- O3 adsorbed on Ru(0001) precovered with 1 ML H in fcc hollows, adsorbed without dissociation, 0.99/nm²: r2SCAN+rVV10 (remark: at best metastable, as a reacted form is lower in r2SCAN+rVV10; a bond of the surface opens) shortest O(adsorbate)-Ru(surface) bond length 2.02 Å, largest Δd(O-O) on adsorption 0.162 Å